BPO4 (P1), -2% biaxial strain in the (001) plane | PET-MAD-S 1.6 (machine-learned potential) | energy relative to the unstrained cell: 4.292 meV/atom | mean in-plane stress, positive in tension: -3.574 GPa
Mo2 S4 Se1 Te1 W1, two-dimensional crystal, in-plane ε_xx = ε_yy = -1.5% | DFT-PBEsol | energy relative to the unstrained cell: 7.108 meV/atom | mean in-plane stress, positive in tension: -2.503 N/m
tetragonal Ba2 Hf3 O9 Pb1 (P4/mmm, no. 123), biaxial ε_∥ = +1.5%, (110) plane | PET-OMat-S (machine-learned potential) | energy relative to the unstrained cell: 6.348 meV/atom | mean in-plane stress, positive in tension: 4.492 GPa
trigonal I6 Pb2 Sn1 (P3̄m1, no. 164), biaxial ε_∥ = +3%, (0001) plane | rVV10 | energy relative to the unstrained cell: 6.028 meV/atom | mean in-plane stress, positive in tension: 0.742 GPa
tetragonal Lu1 O8 V2 Y1 (I4̄m2, no. 119), biaxial ε_∥ = +2%, (001) plane | PET-OMAD-S+D3(BJ) (machine-learned potential) | energy relative to the unstrained cell: 7.320 meV/atom | mean in-plane stress, positive in tension: 4.558 GPa
tetragonal Ru1 Si1 Sm1 (P4/nmm, no. 129), (001) in-plane biaxial strain of +2.4%, no out-of-plane cell relaxation | MACE-MPA-0 (machine-learned potential) | energy relative to the unstrained cell: 18.45 meV/atom | mean in-plane stress, positive in tension: 5.868 GPa
orthorhombic Hf1 Pb1 S3 (Pnma, no. 62), -1.5% uniaxial strain parallel to [010] | SevenNet-l3i5 (machine-learned potential) | energy relative to the unstrained cell: 1.322 meV/atom | uniaxial stress, positive in tension: -1.143 GPa
trigonal Al1 N6 Sc3 Y2 (P3m1, no. 156), (0001) in-plane biaxial strain of +1.5%, no out-of-plane cell relaxation | PET-OMat-S (machine-learned potential) | energy relative to the unstrained cell: 7.608 meV/atom | mean in-plane stress, positive in tension: 6.522 GPa
orthorhombic Cd1 Mg6 Se8 Zn1 (Cmmm, no. 65), biaxial ε_∥ = -1%, (100) plane | DFT (LDA) | energy relative to the unstrained cell: 2.001 meV/atom | mean in-plane stress, positive in tension: -1.551 GPa
tetragonal O6 Pb1 Sr1 Ti2 (P4/mmm, no. 123), biaxial ε_∥ = +0.5%, (001) plane | DFT-PBE | energy relative to the unstrained cell: 0.514 meV/atom | mean in-plane stress, positive in tension: 1.602 GPa
rhombohedral Al2 As1 P1 (R3m, no. 160), biaxial ε_∥ = +2.4%, (0001) plane | DFT-PBE | energy relative to the unstrained cell: 12.87 meV/atom | mean in-plane stress, positive in tension: 3.721 GPa
Na2Te (Fm-3m), +1.6% uniaxial strain along [111] | PBE+D3(BJ) | energy relative to the unstrained cell: 0.958 meV/atom | uniaxial stress, positive in tension: 0.574 GPa
rhombohedral Cr2 Hf2 N5 Nb1 (R3m, no. 160), biaxial ε_∥ = -3%, (0001) plane | MACE-MPA-0 (machine-learned potential) | energy relative to the unstrained cell: 24.12 meV/atom | mean in-plane stress, positive in tension: -12.63 GPa
trigonal Ag2 In1 Sn1 (P3m1, no. 156), biaxial ε_∥ = +2%, (0001) plane | DFT-PBEsol | energy relative to the unstrained cell: 4.042 meV/atom | mean in-plane stress, positive in tension: 1.586 GPa
trigonal Co8 Nb1 Ti1 W2 (P3m1, no. 156), biaxial ε_∥ = +1.5%, (112̄0) plane | PET-OMat-S (machine-learned potential) | energy relative to the unstrained cell: 6.346 meV/atom | mean in-plane stress, positive in tension: 5.321 GPa
cubic calcium hexaboride (Pm3̄m, no. 221), under uniaxial strain of -2.25% in the [001] direction, other dimensions fixed | AM05 | energy relative to the unstrained cell: 8.615 meV/atom | uniaxial stress, positive in tension: -10.60 GPa